Simulation summary

## magnesium monoxide in Fm3̄m, Ti_Mg defect, q = +2
DFT (PBEsol) results
radial distance R of the 6 nearest O atoms from Ti: 1.99 Å
Ti–O bond-stretching stiffness for each of the 6 O atoms closest to Ti: 3.3 eV/Å²

## wurtzite zinc monoxide in P6₃mc, Ti_Zn defect, q = +2
DFT (r2SCAN) results
radial distance R of the 4 nearest O atoms from Ti: 1.85 Å
Ti–O bond-stretching stiffness for each of the 4 O atoms closest to Ti: 16.3 eV/Å²